Calculated properties

PBE run on tetragonal Co6NbTa (P4/mmm, #123), Cu_Co center (next to 8 Co and 4 Ta), x_Cu = 16.7% finished: unit cell dimension a = 3.714 Å, length of lattice vector c = 7.077 Å, ⟨dNN⟩ (dopant site, 12-fold coordination) = 2.584 Å, relative change in volume per atom = 1.865 %
r²SCAN+D3(BJ) run on ZrTiO4 (I-4m2), (100) surface, 3.9 Å film finished: IP = 7.49 eV
PBEsol run on PbSe, thin (001)-oriented layer, thickness ~9 Å, Sr replacing the outermost Pb atoms finished: IP = 4.13 eV
PBE+D3(BJ) run on trigonal GaInAlB3N3P3 (P3, #143) (remark: doubtful: it includes the strain energy of another functional's geometry) finished: alloy formation enthalpy from the P31m parent compounds Al2GaB3N3P3 and In2GaB3N3P3 = -8.043 meV per atom
PBEsol run on CdHgZn2S4 (Pm) finished: atomic volume = 22.0 Å3/atom
PBEsol run on cubic MgLi2Si (P-43m, #215), neutral v_Li center (site 2 of 3), cell size N_atoms = 32 finished: mean outward relaxation of the nearest neighbours around the defect = -0.384 Å, maximum change in position of a host atom = 0.780 Å
MEAM (force field) run on fcc Ir(001) surface, 3.8 Å thick film finished: surface energy per unit area = 2.91 J/m^2
HSE06@PBE run on monoclinic SbPO4 (P21/m, #11) finished: computed band-gap energy = 5.46 eV
PBEsol run on InGaS2 (Pmn21), (100) surface, 3.8 Å film finished: IP = 5.69 eV
r2SCAN run on orthorhombic Nb2TaCN2 (Imm2, #44), biaxially strained by +1.5% in the ordered crystal's own (001) plane finished: mean density of states in a window of roughly ±0.4 eV centred on EF = 0.315 states/eV per atom
PET-OMat-S (machine-learned potential) run on Ge3Si (P3m1), (11-20) surface, 9.9 Å film, hydrogen-capped finished: γ (relative to bulk and molecular H2) = 0.206 J/m^2
HSE06@PBE run on Na3Li3Sb2 (P3m1), (11-20) surface, 5.1 Å film (remark: doubtful: the k-mesh, or the interpolation on it, may be too coarse) finished: computed lowest direct band-gap energy E_dir = 0.950 eV
LDA run on Cd2AsPSe6, atomically thin sheet (remark: doubtful) finished: IP = 5.87 eV
PBEsol run on orthorhombic AlZr2HfC4 (Pmmm, #47) finished: ΔEf = -0.48 eV per atom
PBEsol run on orthorhombic NiFeB2 (Pmn21, #31) (remark: doubtful: it includes the strain energy of another functional's geometry) finished: ΔEf = -0.41 eV per atom
MACE-MPA-0+D3(BJ) (machine-learned potential) run on trigonal Bi3TeSe2 (P3m1, #156) finished: ΔEf = -0.33 eV per atom